{"compound": "HfZr2Pd4As4", "space_group": "P1, triclinic", "system": "neutral interstitial zirconium (Zr_i), relative to the pure elements, supercell of 33 atoms", "method": "HSE06 hybrid DFT", "remark": "doubtful: it includes the strain energy of another functional's geometry", "formation energy [eV]": -1.79}